Computed values

Al$_2$AsSb (100) in P-4m2, t$_{film}$ = 14.8 Å by revTPSS → electron affinity 4.42 eV